Computed values

tetragonal SrNiRuSi2 [I-4m2, No. 119] was studied in LDA (remark: doubtful: it includes the strain energy of another functional's geometry), where its formation energy equals -0.67 eV/atom. Within PET-OMat-S (machine-learned potential), orthorhombic Ni2Pd3Au [Cmmm, No. 65] is found to have a formation energy of 0.02 eV/atom. rhombohedral AuNiO2 [R-3m, No. 166] was studied in optB88-vdW (remark: doubtful: it includes the strain energy of another functional's geometry), where its formation energy equals -0.75 eV/atom. Within optB88-vdW, orthorhombic MgIr2Sn2 [Pmmn, No. 59] (remark: doubtful: it includes the strain energy of another functional's geometry) is found to have a formation energy of -0.27 eV/atom. Within RPA@PBEsol, cubic MnCoPtGa [F-43m, No. 216] (remark: doubtful: it includes the strain energy of another functional's geometry) is found to have a formation energy of -0.45 eV/atom. tetragonal Ca2Cu2BiSb [P-4m2, No. 115] ((1+1) SL) was studied in GGA-PBEsol, where its formation energy equals -0.56 eV/atom. L12 TiPt3 [Pm-3m, No. 221] was studied in r²SCAN+SOC, where its formation energy equals -0.90 eV/atom. Within r²SCAN, trigonal Mg4ZnHgAs4 [P3m1, No. 156] ((1+1) SL) is found to have a formation energy of -0.51 eV/atom. Within r²SCAN+SOC, Mo2RhCu5 [Amm2] (remark: doubtful: it includes the strain energy of another functional's geometry) is found to have a formation energy of 0.26 eV/atom. tetragonal Ir2Ni4Al2C [P4/mmm, No. 123] was studied in HSE (remark: doubtful: it includes the strain energy of another functional's geometry), where its formation energy equals -0.43 eV/atom. Within r²SCAN, monoclinic Ag2ZnCdInGa [Pm, No. 6] ((2+2) SL) (remark: doubtful: the cells may differ in a second way, such as a distortion that only some of them made, so their differences needn't come from the stated change) is found to have a formation energy of 0.04 eV/atom. Within HSE, monoclinic CaCdP [C2/m, No. 12] is found to have a formation energy of -0.76 eV/atom. monoclinic CoFe3PdNi [Pm, No. 6] was studied in HSE (remark: doubtful: it includes the strain energy of another functional's geometry), where its formation energy equals -0.13 eV/atom. Within SevenNet-0 (machine-learned potential), A15 Cr3Ge is found to have a formation energy of -0.23 eV/atom. Within PET-OMat-S (machine-learned potential), orthorhombic ZrTiMn2Co2 [Imm2, No. 44] ((1+1) SL) is found to have a formation energy of -0.30 eV/atom. tetragonal MgNbFeCo [P4/nmm, No. 129] ((1+1) SL) was studied in HSE, where its formation energy equals 0.32 eV/atom.